Computed values

- missing O atom with H added, near the boundary of amorphous Al₂O₃ on amorphous SiO₂, 1.7 Å into the amorphous SiO2 from interface 1: DFT-HSE06 (remark: one site in one model; shallow levels aren't counted; the passivant doesn't stay bonded at the defect) stable charge state q at EF = EV (amorphous Al₂O₃) 3 e, q(EF = E_CBM), a-Al₂O₃ -1 e